According to revPBE, dhcp Al in P63/mmc (+1% biaxial strain in the (0001) plane) has a density of states within about 0.2 eV of the Fermi level of 0.412 states/eV per atom, a mean Fermi velocity of 12.95 10⁵ m/s, an energy relative to the unstrained cell of 1.602 meV/atom and a mean in-plane stress, positive in tension of 1.687 GPa.